SnPtS2TeSe (C2/m), uniaxial [010] strain of +2.4% | r2SCAN+D3(BJ) | mean atomic volume 24 Å3/atom
Ge2Si (P3m1), under biaxial strain of -1.5% in the (0001) plane | PET-OMat-S (machine-learned potential) | E_strain 5.417 meV/atom | ⟨σ∥⟩ (tension positive) -2.631 GPa
In6P4AsSb (P3m1) | DFT-PBEsol | frequency of the lowest Γ-point optical mode (negative values denote imaginary frequencies) 25.74 cm^-1 | κl,avg (300 K) 8.245 W m⁻¹ K⁻¹ | κ_lat ⊥ c at 300 K 9.878 W m⁻¹ K⁻¹ | lattice thermal conductivity (κxx + κyy + κzz)/3 at 300 K with one isotope per element 8.268 W m⁻¹ K⁻¹
SrCaPb2O6 (Pmc21) | SevenNet-0 (machine-learned potential) (remark: without LO-TO splitting) | ω_max(Γ) 554 cm^-1
Cd2Zn3S4Se (I-4m2) | DFT-r2SCAN (remark: without LO-TO splitting) | ω_max(Γ) 316 cm^-1
NiCu4 (I4/m) | BEEF-vdW | density of states N(E) averaged over approximately EF ± 0.4 eV 0.557 states/eV per atom
CsYCdCl6 (P312) | DFT (LDA) | formation energy per atom -2.0 eV per atom
AuGaTe2 (I-42d) | DFT-r2SCAN | mean atomic volume 30 Å3/atom
Hf2ZrTiN4 (Pmm2) | SevenNet-0 (machine-learned potential) | frequency of the lowest Γ-point optical mode (negative values denote imaginary frequencies) -33.46 cm^-1
YCuAl2 (Cmcm) | vdW-DF-cx (remark: doubtful: it includes the strain energy of another functional's geometry) | formation energy per atom -0.5 eV per atom
Ba2SiS4 (P21/m) | DFT-PBEsol (remark: doubtful) | harmonic mean of the directional hole effective masses 0.656 m_0
K2TlIn3Br6 (C2) | DFT-PBEsol (remark: doubtful) | CBM effective mass 0.52 m_0